At the r2SCAN meta-GGA level, NiFe(PO4)2 (R3) shows a first-neighbor distance r(P–O) of 1.51 angstrom, a first-neighbor distance r(Fe–O) of 1.86 angstrom and a first-neighbor distance r(Ni–O) of 1.86 angstrom.
At the r²SCAN+U level, BiMnO<sub>5</sub>V (P-1) shows a first-neighbor distance r(V–O) of 1.68 angstrom, a first-neighbor distance r(Bi–O) of 2.11 angstrom and a first-neighbor distance r(Mn–O) of 2.11 angstrom.
At the r²SCAN+rVV10 level, AlO<sub>8</sub>Pt<sub>3</sub> (R-3m) shows a first-neighbor distance r(Al–O) of 1.94 angstrom and a first-neighbor distance r(Pt–O) of 2.00 angstrom.
According to r2SCAN meta-GGA, alpha-titanium carbosilicide has a first-neighbor distance r(Ti–C) of 2.09 angstrom and a first-neighbor distance r(Ti–Si) of 2.70 angstrom.
At the r²SCAN+rVV10 level, silicon monophosphide (SiP) (P-3m1) shows a first-neighbor distance r(Si–P) of 2.26 angstrom.
At the r2SCAN meta-GGA level, La2CuS4 (P21/c) shows a S–S nearest-neighbor distance of 2.11 angstrom, a first-neighbor distance r(Cu–S) of 2.22 angstrom and a first-neighbor distance r(La–S) of 2.87 angstrom.
At the r2SCAN meta-GGA level, O<sub>14</sub>Pb<sub>5</sub>Ti<sub>5</sub> (P1) shows a first-neighbor distance r(Ti–O) of 1.73 angstrom and a first-neighbor distance r(Pb–O) of 2.42 angstrom.
According to r2SCAN meta-GGA, barium hexafluoridoplatinate(IV) (BaPtF<sub>6</sub>) (R-3m) has a first-neighbor distance r(Pt–F) of 1.94 angstrom and a first-neighbor distance r(Ba–F) of 2.81 angstrom.